Simulation summary

[scalar-relativistic ωB97M-V] an isolated pair of neutral S and Fe atoms, lowest electronic state found, head-on collision, by centre-of-mass energy (remark: not checked against measurements): closest-approach distance at 1 eV = 1.558 Å, closest-approach distance at 3 eV = 1.497 Å, closest-approach distance at 10 eV = 1.342 Å, closest-approach distance at 30 eV = 1.137 Å, closest-approach distance at 100 eV = 0.885 Å, closest-approach distance at 300 eV = 0.687 Å
[scalar-relativistic ωB97M-V] isolated system of one neutral magnesium atom and one neutral copper atom, lowest electronic state found, head-on collision, by centre-of-mass energy (remark: not checked against measurements): closest-approach distance at 1 eV = 1.840 Å, closest-approach distance at 3 eV = 1.659 Å, closest-approach distance at 10 eV = 1.386 Å, closest-approach distance at 30 eV = 1.127 Å, closest-approach distance at 100 eV = 0.876 Å, closest-approach distance at 300 eV = 0.656 Å
[scalar-relativistic Hartree-Fock] isolated system of one neutral cadmium atom and one neutral barium atom, lowest electronic state found, head-on collision, by centre-of-mass energy (remark: not checked against measurements): closest-approach distance at 1 eV = 2.940 Å, closest-approach distance at 3 eV = 2.473 Å, closest-approach distance at 10 eV = 1.987 Å, closest-approach distance at 30 eV = 1.610 Å, closest-approach distance at 100 eV = 1.266 Å, closest-approach distance at 300 eV = 1.003 Å
[scalar-relativistic MP2] isolated system of one neutral boron atom and one neutral phosphorus atom, lowest electronic state found, head-on collision, by centre-of-mass energy (remark: not checked against measurements): closest-approach distance at 1 eV = 1.314 Å, closest-approach distance at 3 eV = 1.255 Å, closest-approach distance at 10 eV = 1.125 Å, closest-approach distance at 30 eV = 0.932 Å, closest-approach distance at 100 eV = 0.657 Å, closest-approach distance at 300 eV = 0.4523 Å
[scalar-relativistic Hartree-Fock] isolated system of one neutral helium atom and one neutral gallium atom, lowest electronic state found, head-on collision, by centre-of-mass energy (remark: not checked against measurements): closest-approach distance at 1 eV = 1.793 Å, closest-approach distance at 3 eV = 1.408 Å, closest-approach distance at 10 eV = 1.073 Å, closest-approach distance at 30 eV = 0.823 Å, closest-approach distance at 100 eV = 0.570 Å, closest-approach distance at 300 eV = 0.3743 Å
[scalar-relativistic PBE0] an isolated pair of neutral Fe and Kr atoms, lowest electronic state found, head-on collision, by centre-of-mass energy (remark: not checked against measurements): closest-approach distance at 1000 eV = 0.572 Å, closest-approach distance at 3000 eV = 0.3963 Å
[scalar-relativistic r²SCAN] isolated system of one neutral phosphorus atom and one neutral technetium atom, lowest electronic state found, head-on collision, by centre-of-mass energy (remark: not checked against measurements; r2SCAN's free Tc atom has a configuration that isn't the lowest in CCSD(T)): closest-approach distance at 1 eV = 1.641 Å, closest-approach distance at 3 eV = 1.579 Å, closest-approach distance at 10 eV = 1.443 Å, closest-approach distance at 30 eV = 1.253 Å, closest-approach distance at 100 eV = 1.006 Å
[scalar-relativistic CCSD(T)] isolated system of one neutral ruthenium atom and one neutral barium atom, lowest electronic state found, head-on collision, by centre-of-mass energy (remark: not checked against measurements; less sure, as one determinant describes the pair poorly): closest-approach distance at 1000 eV = 0.719 Å